Simulation summary

ZnInGa₂As₃Te (No. 36), (110) facet, against: TiO2 by r²SCAN => ionization energy (IE) calculated with a semilocal XC functional 4.96 eV, E_vac − E_CBM (semilocal DFT) 4.22 eV
Cs₃YIr₂Te₆ (No. 12), (001) facet by r²SCAN (remark: about 2.2 eV more on a face of like energy) => ionization energy (IE) calculated with a semilocal XC functional 0.94 eV, E_vac − E_CBM (semilocal DFT) -0.10 eV
AlVO₄ (No. 148), (0001) facet by r²SCAN+rVV10 => ionization energy (IE) calculated with a semilocal XC functional 9.31 eV, E_vac − E_CBM (semilocal DFT) 6.12 eV
W2Sb2O11 (R32), (0001) surface by r²SCAN+rVV10 => ionization energy (IE) calculated with a semilocal XC functional 9.32 eV, E_vac − E_CBM (semilocal DFT) 5.67 eV
KInSe2 (I4/mcm), (110) surface by r²SCAN+rVV10 (remark: about 2.3 eV more on a face of like energy) => ionization energy (IE) calculated with a semilocal XC functional 3.75 eV, E_vac − E_CBM (semilocal DFT) 1.53 eV
RbMo₂O₄F₅ (No. 62), (011) facet by r²SCAN+rVV10 (remark: about 0.5 eV more on a face of like energy; the crystal distorts in a learned potential) => ionization energy (IE) calculated with a semilocal XC functional 7.48 eV, E_vac − E_CBM (semilocal DFT) 4.00 eV
Ba₂ZrSe₄ (No. 139), (001) facet, against: TiO2 by r²SCAN+rVV10 => ionization energy (IE) calculated with a semilocal XC functional 4.55 eV, E_vac − E_CBM (semilocal DFT) 4.02 eV
Ba₂Sr₂O(O₂)₃ (No. 83), (120) facet by r²SCAN+rVV10 (remark: a learned potential puts a cut that couldn't be used 0.07 J/m² lower; the crystal distorts in a learned potential) => ionization energy (IE) calculated with a semilocal XC functional 3.65 eV, E_vac − E_CBM (semilocal DFT) 0.77 eV
YBi₂ScO₈ (No. 15), (221̄) facet by r²SCAN => ionization energy (IE) calculated with a semilocal XC functional 7.58 eV, E_vac − E_CBM (semilocal DFT) 6.18 eV
NiReSbO₇ (No. 147), (0001) facet by r²SCAN+U+rVV10 => ionization energy (IE) calculated with a semilocal XC functional 9.27 eV, E_vac − E_CBM (semilocal DFT) 5.81 eV
RbScO₂ (No. 194), (0001) facet by r²SCAN => ionization energy (IE) calculated with a semilocal XC functional 1.25 eV, E_vac − E_CBM (semilocal DFT) -2.77 eV
La₂NiHfO₆ (No. 14), (010) facet, against: GaAs by r²SCAN+U (remark: about 1.1 eV less on a face of like energy) => ionization energy (IE) calculated with a semilocal XC functional 5.91 eV, E_vac − E_CBM (semilocal DFT) 1.60 eV
Rb₃TeF (No. 221), (110) facet, atoms: as cut by r²SCAN+rVV10 => ionization energy (IE) calculated with a semilocal XC functional 2.04 eV, E_vac − E_CBM (semilocal DFT) -0.81 eV
CsLiO (Cmce), (100) surface by r²SCAN+rVV10 => ionization energy (IE) calculated with a semilocal XC functional 1.95 eV, E_vac − E_CBM (semilocal DFT) -0.94 eV
Li₃SbTe₃ (No. 33), (210) facet by r²SCAN+rVV10 (remark: a learned potential puts a cut that couldn't be used 0.07 J/m² lower) => ionization energy (IE) calculated with a semilocal XC functional 5.16 eV, E_vac − E_CBM (semilocal DFT) 3.48 eV
AlPO4 (P-1), (001) surface by r²SCAN+rVV10 => ionization energy (IE) calculated with a semilocal XC functional 8.64 eV, E_vac − E_CBM (semilocal DFT) 2.46 eV